Relaxed structures from a DFT study of Sb on As's site at the Ga core of the 90° Shockley partial in GaAs (F-43m)

They can include metastable forms and reference structures, such as a clean host or a free molecule. Learned potentials proposed many of the starting structures, and made any amorphous part.

The defect in the dipole's cell (As287Ga288Sb), relaxed in r2SCAN:
576
Lattice="19.6274 -19.6999 0.0151 21.968 19.6999 -0.0305 0 0 16.0337" pbc="T T T"
As 20.426 -16.82 0.019
Ga 22.705 -15.972 0.025
As 15.673 -13.546 0.012
As 22.61 -13.52 0.018
Ga 17.988 -12.716 0.016
Ga 24.88 -12.64 0.012
As 10.979 -10.267 0.021
As 17.966 -10.255 0.011
As 24.869 -10.205 0.008
Ga 20.282 -9.429 0.012
As 20.327 -6.972 0.009
As 27.201 -6.962 0.006
Ga 15.706 -6.166 0.003
Ga 29.512 -6.181 0.021
Ga 8.646 -6.09 0.02
Ga 22.644 -6.137 0.01
As 22.774 -3.681 0.009
As 29.562 -3.734 0.017
As 8.636 -3.596 0.027
Ga 3.833 -2.864 0.023
Ga 18.195 -2.88 0.002
Ga 25.104 -2.851 0.016
As 18.512 -0.432 0.006
Ga 1.119 0.426 0.031
Ga 20.85 0.419 0.013
As 35.436 2.809 -0.009
As 21.128 2.869 0.001
As 7.555 3.047 0.006
Ga 16.56 3.69 -0.01
Ga 23.472 3.706 0.008
Ga 37.74 3.693 -0.013
As 16.664 6.138 -0.004
As 30.594 6.102 0.012
As 23.58 6.165 0.003
Ga 32.933 6.94 -0.006
Ga 18.972 6.966 -0.005
Ga 25.917 6.977 0.009
As 12.128 9.426 -0.007
As 19.01 9.419 -0.005
As 25.958 9.447 0.001
Ga 14.438 10.192 0.002
Ga 21.313 10.256 -0.007
Ga 28.288 10.271 0.009
As 14.419 12.616 0.023
As 21.287 12.714 -0.015
As 28.286 12.752 -0.004
Ga 23.591 13.543 -0.012
As 23.495 16.001 -0.021
Ga 31.88 -3.022 0.149
As 3.479 -0.407 0.099
Ga 7.634 0.648 0.124
Ga 30.587 3.614 0.051
As 32.439 -0.635 0.557
As 34.706 -0.624 1.747
As 12.284 -3.68 1.948
As 14.998 -0.406 1.95
As 16.974 -16.826 2.012
Ga 19.269 -15.984 2.023
As 19.162 -13.532 2.018
As 26.021 -13.437 2.017
Ga 14.464 -12.762 2.018
Ga 21.46 -12.7 2.022
As 14.468 -10.28 2.015
As 21.437 -10.247 2.014
As 28.298 -10.218 1.998
Ga 30.609 -9.471 2.008
Ga 9.812 -9.417 2.03
Ga 16.798 -9.446 2.019
Ga 23.735 -9.402 2.017
As 30.602 -7.051 2.021
As 16.846 -6.977 2.02
As 23.778 -6.955 2.012
As 9.832 -6.92 2.027
Ga 19.182 -6.154 2.015
Ga 12.195 -6.146 1.987
Ga 26.086 -6.131 2.013
As 5.067 -3.653 2.027
As 19.313 -3.695 2.017
As 26.203 -3.683 2.018
Ga 35.129 -3.031 1.973
Ga 14.674 -2.859 1.983
Ga 21.656 -2.854 2.012
Ga 28.526 -2.887 2.045
As 21.981 -0.408 2.002
As 28.848 -0.438 2.023
Ga 17.363 0.407 1.975
Ga 24.365 0.42 1.987
Ga 39.281 0.421 1.972
Ga 10.9 0.715 1.962
As 4.221 2.897 2.021
As 17.665 2.854 1.99
As 24.636 2.872 1.999
As 10.848 3.099 2.006
Ga 34.145 3.563 1.995
Ga 19.992 3.693 1.995
Ga 27.021 3.653 2.022
Ga 6.438 3.844 2.038
Ga 13.197 3.776 1.994
As 20.109 6.148 1.998
As 27.084 6.13 2.005
As 34.1 6.066 1.99
As 13.24 6.206 1.997
Ga 29.434 6.926 2.033
Ga 15.554 6.969 2.003
Ga 22.427 6.984 2.002
Ga 8.683 7.061 1.966
As 15.571 9.404 2.014
As 22.471 9.445 1.998
As 29.459 9.42 2.011
Ga 17.864 10.233 1.998
Ga 24.791 10.273 2
As 17.833 12.68 1.991
As 24.777 12.739 1.993
Ga 20.118 13.52 1.988
Ga 27.099 13.574 1.999
As 20.017 15.972 1.974
Ga 22.295 16.814 1.979
As 21.977 19.271 1.988
Ga 32.91 -6.334 2.061
As 32.907 -3.934 2.129
Ga 7.401 -2.797 2.051
Ga 4.652 0.458 2.088
As 31.714 2.795 2.087
As 7.114 -0.319 2.261
Ga 31.174 0.395 2.325
As 11.714 -0.43 3.9
As 38.108 -0.436 3.922
Ga 35.71 0.389 3.857
As 20.428 -16.821 4.026
Ga 22.706 -15.974 4.047
As 15.668 -13.56 4.018
As 22.608 -13.526 4.028
Ga 17.984 -12.726 4.021
Ga 24.885 -12.669 4.041
As 10.978 -10.28 4.029
As 17.969 -10.266 4.017
As 24.862 -10.231 4.023
Ga 13.306 -9.433 4.021
Ga 20.284 -9.435 4.018
Ga 27.158 -9.423 4.01
As 13.339 -6.95 4.017
As 20.333 -6.979 4.012
As 27.172 -6.995 4.017
Ga 29.473 -6.231 4.022
Ga 15.683 -6.131 4.019
Ga 22.647 -6.134 4.015
Ga 8.667 -6.042 4.037
As 29.523 -3.82 4.046
As 36.246 -3.77 4.009
As 15.782 -3.657 4.027
As 22.779 -3.684 4.01
Ga 3.806 -2.877 4.021
Ga 11.138 -2.853 3.957
Ga 18.158 -2.859 4.011
Ga 25.103 -2.848 4.025
As 3.465 -0.418 4.032
As 18.429 -0.408 4.016
As 25.421 -0.409 4.015
Ga 1.132 0.426 3.999
Ga 14.035 0.431 4.024
Ga 20.807 0.419 3.992
As 28.153 2.817 4.045
As 35.402 2.837 3.986
As 14.264 2.881 3.985
As 21.126 2.867 3.993
As 7.534 3.045 4.042
Ga 16.576 3.691 4.001
Ga 23.476 3.695 4
Ga 37.732 3.679 3.979
As 16.668 6.139 4.008
As 23.583 6.159 3.999
As 9.815 6.33 3.987
Ga 32.93 6.922 4.004
Ga 12.132 7.037 4.006
Ga 18.975 6.963 4.003
Ga 25.921 6.977 4.003
As 19.009 9.414 3.999
As 12.13 9.459 4.006
As 25.963 9.451 4
Ga 14.443 10.205 4.028
Ga 21.31 10.251 4.001
Ga 28.296 10.282 4.008
As 21.279 12.707 3.993
As 28.303 12.772 4.002
Ga 16.69 13.486 4.001
Ga 23.581 13.533 3.993
As 23.476 15.989 3.983
Ga 18.86 16.814 3.971
As 8.678 -3.524 4.053
Ga 31.807 -3.022 4.106
Ga 27.794 0.348 4.111
Ga 30.565 3.582 4.11
Ga 9.775 3.933 4.057
As 30.592 6.079 4.059
As 14.425 12.626 4.055
As 31.485 -0.68 4.418
Ga 8.079 0.679 4.391
Ga 10.275 0.642 5.516
As 34.864 -0.479 5.939
Ga 39.265 0.409 5.936
As 16.95 -16.837 6.018
Ga 19.252 -16 6.028
As 19.152 -13.544 6.027
Ga 14.493 -12.736 6.024
Ga 21.452 -12.709 6.032
As 14.483 -10.267 6.017
As 21.43 -10.255 6.024
As 28.297 -10.204 6.021
Ga 9.81 -9.419 6.032
Ga 16.808 -9.44 6.016
Ga 23.726 -9.404 6.023
Ga 30.61 -9.449 6.027
As 16.855 -6.977 6.007
As 23.767 -6.96 6.022
As 30.607 -7.026 6.031
As 9.824 -6.922 6.039
Ga 19.186 -6.155 6.01
Ga 12.172 -6.092 6.025
Ga 26.073 -6.135 6.019
As 5.002 -3.705 6.024
As 19.312 -3.7 6
As 26.183 -3.697 6.03
As 12.227 -3.598 6.034
Ga 21.648 -2.858 6.004
Ga 35.096 -2.938 6.004
Ga 7.299 -2.818 6.042
Ga 14.637 -2.801 6.047
Ga 28.47 -2.814 6.013
As 21.931 -0.411 5.985
Ga 17.308 0.415 6.05
Ga 24.266 0.428 5.99
As 4.208 2.89 6.038
As 17.681 2.859 6.006
As 24.607 2.876 6.01
As 10.922 2.973 5.956
Ga 20.006 3.686 6.001
Ga 26.981 3.688 6.021
Ga 34.201 3.653 6.026
Ga 13.217 3.751 6
As 20.115 6.145 6.005
As 34.14 6.124 6.007
As 13.249 6.188 5.996
As 27.065 6.155 6.015
Ga 29.414 6.95 6.038
Ga 15.555 6.971 6.017
Ga 22.432 6.973 6.004
Ga 8.676 7.073 6.008
As 15.577 9.407 6.029
As 22.467 9.432 6.003
As 29.451 9.434 6.019
Ga 17.872 10.228 6.005
Ga 24.783 10.252 6.004
As 17.844 12.671 5.997
As 24.754 12.713 5.998
Ga 20.123 13.53 5.995
Ga 27.068 13.536 6.001
As 20.021 15.986 5.981
Ga 22.301 16.824 5.989
As 22.001 19.284 5.977
As 26.024 -13.468 6.051
Ga 32.906 -6.266 6.072
As 32.881 -3.846 6.119
As 28.995 -0.454 6.06
As 6.738 -0.401 6.129
Ga 4.462 0.43 6.08
As 31.883 2.773 6.114
Ga 6.453 3.795 6.068
As 14.91 -0.343 6.16
Ga 32.571 0.374 6.269
As 10.148 -0.404 7.739
Ga 10.815 -2.801 7.938
Ga 27.655 0.362 7.884
Ga 35.961 0.381 7.903
As 20.415 -16.826 8.037
Ga 22.691 -15.98 8.045
As 15.674 -13.553 8.029
As 22.607 -13.525 8.036
Ga 17.987 -12.721 8.031
Ga 24.879 -12.646 8.035
As 10.971 -10.277 8.039
As 17.965 -10.263 8.023
As 24.867 -10.208 8.027
Ga 13.304 -9.448 8.019
Ga 20.279 -9.434 8.025
Ga 27.165 -9.384 8.018
As 13.355 -6.97 8
As 20.32 -6.979 8.02
As 27.196 -6.952 8.023
Ga 15.701 -6.159 8.011
Ga 29.507 -6.171 8.031
Ga 8.592 -6.133 8.041
Ga 22.63 -6.139 8.021
As 36.246 -3.793 7.992
As 15.829 -3.699 7.999
As 22.744 -3.69 8.018
As 29.549 -3.732 8.022
Ga 3.813 -2.867 8.041
Ga 18.19 -2.877 8.007
Ga 25.058 -2.85 8.011
As 18.519 -0.432 7.989
As 25.305 -0.41 8.021
As 38.262 -0.441 7.987
Ga 20.84 0.422 7.991
As 28.117 2.818 8.018
As 35.436 2.812 8.012
As 7.613 2.899 8.025
As 21.13 2.869 8.01
As 14.354 3.008 8.011
Ga 23.469 3.701 8.013
Ga 37.741 3.691 8.005
Ga 9.849 3.812 7.973
Ga 16.64 3.757 8.011
As 30.581 6.065 8.031
As 9.825 6.24 7.982
As 16.709 6.188 8.017
As 23.576 6.159 8.015
Ga 32.916 6.924 8.009
Ga 12.128 7.009 7.998
Ga 19.006 6.994 8.012
Ga 25.909 6.972 8.021
As 12.131 9.433 8.001
As 19.026 9.438 8.012
As 25.943 9.435 8.015
Ga 14.433 10.219 8.033
Ga 28.271 10.246 8.024
Ga 21.324 10.264 8.007
As 21.287 12.718 8.001
As 28.246 12.716 8.013
Ga 16.696 13.471 7.997
Ga 23.588 13.54 8.004
As 23.483 15.995 7.997
Ga 18.866 16.795 7.995
As 8.504 -3.67 8.05
As 3.456 -0.415 8.117
Ga 1.115 0.419 8.052
Ga 7.868 0.417 8.125
Ga 30.533 3.558 8.068
As 14.411 12.65 8.063
Ga 31.856 -3.008 8.172
Ga 13.87 0.627 8.245
As 32.374 -0.618 8.608
Ga 11.646 0.627 9.325
As 34.681 -0.607 9.734
As 12.248 -3.586 9.88
As 10.958 2.947 9.939
As 16.976 -16.827 10.031
Ga 19.269 -15.986 10.041
As 19.159 -13.534 10.036
As 26.028 -13.479 10.017
Ga 14.456 -12.777 10.03
Ga 21.456 -12.703 10.036
As 14.465 -10.296 10.021
As 21.431 -10.25 10.03
As 28.295 -10.217 10.009
Ga 16.795 -9.458 10.027
Ga 30.612 -9.481 10.016
Ga 9.811 -9.411 10.046
Ga 23.726 -9.403 10.029
As 30.607 -7.063 10.019
As 16.845 -6.991 10.021
As 23.762 -6.958 10.025
As 9.83 -6.912 10.036
Ga 19.176 -6.164 10.024
Ga 12.18 -6.077 9.966
Ga 26.069 -6.139 10.024
As 19.303 -3.705 10.022
As 26.156 -3.693 10.017
Ga 35.105 -3.013 9.997
Ga 21.635 -2.858 10.022
Ga 28.468 -2.902 10.022
Ga 14.689 -2.824 9.98
As 15.212 -0.41 10.007
As 21.897 -0.408 10.026
As 28.686 -0.447 9.951
Ga 17.5 0.41 10.019
Ga 24.223 0.438 10.013
Ga 39.308 0.425 10.002
As 4.218 2.883 10.028
As 17.711 2.864 10.012
As 24.606 2.879 10.025
Ga 34.129 3.545 10.009
Ga 20.018 3.698 10.02
Ga 26.991 3.676 10.024
Ga 6.459 3.782 9.985
Ga 13.202 3.837 9.985
As 27.07 6.146 10.029
As 34.085 6.051 10.006
As 20.125 6.153 10.016
As 13.266 6.251 10.016
Ga 29.427 6.922 10.043
Ga 15.575 6.992 10.02
Ga 22.437 6.986 10.02
Ga 8.677 7.063 9.966
As 15.585 9.422 10.03
As 22.473 9.444 10.015
As 29.458 9.418 10.026
Ga 17.877 10.244 10.017
Ga 24.788 10.269 10.019
As 17.843 12.688 10.012
As 24.766 12.732 10.013
Ga 20.128 13.522 10.009
Ga 27.083 13.562 10.02
As 20.027 15.973 9.998
Ga 22.304 16.814 10.004
As 21.998 19.272 10.025
Ga 32.896 -6.287 10.106
As 5.034 -3.673 10.05
Ga 7.347 -2.799 10.096
Ga 4.633 0.439 10.107
As 31.679 2.747 10.118
As 32.856 -3.863 10.198
As 7.008 -0.342 10.26
Ga 30.966 0.366 10.35
As 11.788 -0.371 11.623
Ga 11.2 -2.766 11.939
As 38.105 -0.434 11.931
Ga 35.711 0.397 11.85
Ga 9.817 3.882 11.924
As 20.429 -16.823 12.044
Ga 22.707 -15.979 12.044
As 15.667 -13.558 12.033
As 22.605 -13.531 12.041
Ga 17.984 -12.725 12.035
Ga 24.883 -12.679 12.023
As 10.976 -10.281 12.042
As 17.965 -10.267 12.032
As 24.853 -10.243 12.028
Ga 13.304 -9.434 12.014
Ga 20.28 -9.436 12.032
Ga 27.15 -9.445 12.021
As 13.341 -6.952 11.981
As 20.324 -6.981 12.029
As 27.153 -7.02 12.026
Ga 29.467 -6.315 12.024
Ga 15.691 -6.151 12.02
Ga 22.636 -6.139 12.029
Ga 8.681 -6.02 12.047
As 29.45 -3.908 12.01
As 36.244 -3.763 12.018
As 15.804 -3.687 12.007
As 22.754 -3.688 12.026
Ga 18.175 -2.871 12.025
Ga 25.072 -2.858 12.022
As 25.318 -0.408 12.02
Ga 1.147 0.426 12.044
Ga 14.083 0.4 11.987
Ga 27.638 0.388 11.955
As 28.128 2.824 12.049
As 35.407 2.841 11.995
As 14.278 2.872 11.966
As 21.132 2.875 12.031
As 7.552 3.035 12.016
Ga 16.578 3.684 12.006
Ga 23.471 3.712 12.028
Ga 37.739 3.684 11.993
As 16.68 6.134 12.018
As 23.585 6.172 12.027
As 9.827 6.294 11.957
Ga 32.926 6.92 12.019
Ga 12.131 7.046 12.01
Ga 18.983 6.962 12.018
Ga 25.919 6.993 12.027
As 19.016 9.413 12.017
As 12.128 9.464 12.022
As 25.967 9.464 12.023
Ga 14.444 10.203 12.039
Ga 21.316 10.251 12.02
Ga 28.301 10.293 12.022
As 21.286 12.706 12.013
As 28.314 12.783 12.017
Ga 16.695 13.49 12.018
Ga 23.586 13.534 12.016
As 23.484 15.99 12.011
Ga 18.862 16.816 11.987
As 8.718 -3.499 12.053
Ga 3.813 -2.876 12.051
As 3.48 -0.416 12.078
As 18.52 -0.426 12.06
Ga 20.844 0.425 12.055
Ga 30.556 3.587 12.122
As 30.583 6.082 12.075
As 14.43 12.625 12.067
Ga 31.669 -3.044 12.202
Ga 8.062 0.655 12.299
As 31.14 -0.64 12.682
Ga 10.338 0.711 13.218
As 28.88 -0.61 13.807
As 34.808 -0.477 13.901
As 10.903 3.009 13.901
Ga 13.201 3.755 13.95
As 16.954 -16.832 14.034
Ga 19.258 -15.996 14.044
As 19.151 -13.541 14.044
As 26.022 -13.442 14.045
Ga 14.497 -12.724 14.037
Ga 21.452 -12.71 14.044
As 14.482 -10.256 14.024
As 21.424 -10.257 14.04
As 28.302 -10.225 14.027
Ga 30.611 -9.462 14.047
Ga 9.815 -9.414 14.047
Ga 16.81 -9.438 14.034
Ga 23.722 -9.418 14.034
As 16.854 -6.977 14.025
As 23.755 -6.973 14.035
As 9.841 -6.917 14.044
Ga 19.187 -6.157 14.033
Ga 26.062 -6.174 14.034
Ga 12.202 -6.135 14.001
As 5.047 -3.684 14.048
As 12.287 -3.666 13.981
As 19.318 -3.701 14.028
As 26.132 -3.733 14.035
Ga 28.441 -3.011 14.006
Ga 14.679 -2.872 14.031
Ga 21.656 -2.857 14.037
Ga 35.084 -2.938 14.002
Ga 24.294 0.439 14.049
Ga 39.254 0.414 13.953
As 4.215 2.896 14.043
As 17.67 2.857 14.025
As 24.607 2.886 14.037
Ga 19.998 3.693 14.032
Ga 26.974 3.691 14.031
Ga 34.221 3.665 14.039
Ga 6.441 3.836 14.004
As 20.112 6.148 14.028
As 34.146 6.134 14.022
As 13.247 6.19 14.001
As 27.069 6.158 14.035
Ga 8.692 7.047 13.985
Ga 15.555 6.96 14.018
Ga 22.43 6.981 14.03
As 15.581 9.392 14.034
As 22.472 9.44 14.025
As 29.454 9.445 14.034
Ga 17.873 10.223 14.018
Ga 24.79 10.264 14.027
As 17.848 12.667 14.01
As 24.77 12.727 14.02
Ga 20.126 13.528 14.012
Ga 27.09 13.552 14.019
As 20.025 15.985 13.996
Ga 22.303 16.825 14.008
As 21.99 19.285 14.001
As 30.605 -7.04 14.052
Ga 32.907 -6.287 14.077
As 32.873 -3.862 14.128
Ga 7.373 -2.833 14.061
As 6.844 -0.392 14.15
As 15.041 -0.422 14.055
As 21.963 -0.41 14.05
Ga 4.509 0.442 14.109
Ga 17.393 0.411 14.052
As 31.897 2.805 14.126
Ga 29.415 6.963 14.053
Ga 32.546 0.406 14.359
Sb 11.182 -0.304 15.645
Ga 35.913 0.363 15.906
Ga 9.843 3.824 15.936
Ga 13.315 -9.446 16.036
Ga 27.174 -9.4 16.03
As 13.36 -6.974 16.016
As 36.245 -3.795 15.987
As 15.835 -3.706 16.03
Ga 11.053 -2.91 15.986
As 25.506 -0.411 15.983
As 38.228 -0.442 15.985
Ga 27.916 0.405 15.992
Ga 13.862 0.491 15.982
As 14.223 2.916 15.998
As 28.181 2.854 16.009
As 9.82 6.247 15.993
Ga 12.129 7 16.009
Ga 16.694 13.465 16.006
Ga 18.862 16.796 15.999
